{"compound": "an isolated pair of neutral Sc and Bi atoms", "system": "lowest electronic state found, relative to the separate atoms", "method": "scalar-relativistic PBE0", "remark": "not checked against measurements", "interaction energy ΔE_int at 0.7 Å [eV]": 775.4, "interaction energy ΔE_int at 0.8 Å [eV]": 474.5, "interaction energy ΔE_int at 0.9 Å [eV]": 303.5, "interaction energy ΔE_int at 1 Å [eV]": 200.8}
{"compound": "OH-terminated m-HfO2(-111) (terminal OH: 2.3 nm⁻², bridging OH: 2.3 nm⁻²)", "system": "O atom (in C9H17HfN2O3; bonded to 2 O) of the adsorbed product of the step O-Hf(C5H5)(NMe2)2* + O3 → O-Hf(NMe2)2(C5H5O3)* (earlier: HfCp(NMe2)3 binds at O-H and loses NMe2 as HNMe2), coverage 0.76 per nm²", "method": "HSE06 ΔSCF on r2SCAN+rVV10 geometries", "remark": "its lab check passed, but had no case like this; the product may have lower forms; less sure, as electrons probably drifted into a level that the hole pulls down", "O 1s core-level binding energy (CLBE, from the surface's pre-adsorption vacuum level, aligned to one measured peak) [eV]": 539.74, "binding energy offset of the oxygen 1s photoemission peak from the substrate's own peak [eV]": 4.55}
{"compound": "reaction SnHI3(g) + e⁻ → SnI3⁺(g) + H⁻(g) + e⁻", "method": "r2SCAN-D4//ωB97X-D3(BJ)", "remark": "not checked against measurements", "0 K thermochemical threshold energy [eV]": 9.59}
{"compound": "Mg-alloyed layered hexagonal ZnO (buckling fixed at zero) with an overall Mg cation fraction of 25% and doped and undoped layers alternating along the c axis", "system": "stress-free, Zn36Mg12O48 cell", "method": "r2SCAN+rVV10", "remark": "not checked against measurements", "E − Ewz [meV per formula unit]": 58.7}
{"compound": "diamond-cubic Ge", "system": "palladium in an interstitial position, in the lowest form on its migration path", "method": "DFT-HSE06", "remark": "the same calculation in r2SCAN missed its lab check", "relaxation volume ΔV_rel of the 0 charge state [Å^3]": 14.2}
{"compound": "cubic ZnSe", "system": "hydrogen-on-selenium substitution", "method": "DFT-HSE06", "remark": "the host's gap may be too narrow; this method missed its lab check", "transition level ε(+/-) measured from the VBM [eV]": 2.04, "transition level ε(+/-) measured down from the CBM [eV]": 0.38}
{"compound": "amorphous Al2O3 with 7.2 OH per nm²", "system": "reaction [C5H7O2]* + Ru(tmm)(CO)3 → [C5H7O2]Ru(tmm)(CO)2* + CO (Ru(tmm)(CO)3 = tricarbonyl(trimethylenemethane)ruthenium) at a full inhibitor layer of acetylacetone (enol) (bound by Hacac + OH* → C5H7O2* + H2O; 3.6 per nm²), less one molecule per cell,, 1.11 nm² cell", "method": "rev-vdW-DF2//r2SCAN+rVV10", "remark": "not checked against measurements; an unconfirmed saddle; one patch of a glass that a learned potential made; the slab has a lower form", "ETS − E(separated reactants) [eV]": 1.51, "transition-state energy relative to the adsorbed state [eV]": 1.88}
{"compound": "the reaction cyclo[CH(SiI2)CHCHCHCH]* → cyclo[CH(SiI)CHCHCHCH]* + I* on Si-terminated tetragonal MoSi2(112)", "method": "r2SCAN+rVV10//rev-vdW-DF2", "remark": "not checked against measurements; the surface itself rearranges", "ΔE_rxn (species adsorbed separately) [eV]": -0.30}
{"compound": "La3Tl5", "space_group": "Cmcm", "system": "r2SCAN structure, axes b < a < c", "method": "LAK", "(ρ₀λ)_a, constant mean free path [×10⁻¹⁶ Ω m²]": 30.6, "ρλ along the b axis at constant λ [×10⁻¹⁶ Ω m²]": 36.2, "c-axis ρ₀λ figure of merit in the constant-mean-free-path approximation [×10⁻¹⁶ Ω m²]": 29.1, "ρ·λ (constant-MFP model, with ρ taken as 3/Tr σ) [×10⁻¹⁶ Ω m²]": 31.7}
{"compound": "non-crystalline In–Ga–Zn oxide with [In]:[Ga]:[Zn] = 5:1:6", "system": "O atom (bonded to 1 In and 3 Zn at 1.94 to 2.08 Å), defect-free, quenched sample 3", "method": "r2SCAN with semicore states", "remark": "such values missed their lab check; a learned potential made the glass", "C_Q (e²qQ/h) of ¹⁷O [MHz]": -1.92}
{"compound": "InMe3 adsorbed on fluorinated monoclinic ZrO2(-111), with 18.0 F per nm²", "system": "coverage 0.75 per nm², reacted: split into InC2H6 (on F) and CH3 (on Zr), 1 In-C bond opened", "method": "rev-vdW-DF2//r2SCAN+rVV10", "remark": "not checked against measurements; the surface is metastable, as it has a lower form; other products may be lower", "ΔE_ads, reactive, from the gas phase (exothermic < 0) [eV]": -1.06}
{"compound": "zinc-blende SiGe", "space_group": "F-43m", "system": "vacancy of Si, an ordered alloy, charge -3, spin 1/2, about C2v symmetry, nucleus: Si with 4 Ge at 2.40 to 2.42 Å, 6.32 Å from the atom with the most spin, mean of 2 alike", "method": "DD-PBE0 on HSE06 geometries", "integrated spin magnetization in the atom's Voronoi volume [electrons]": 0.016}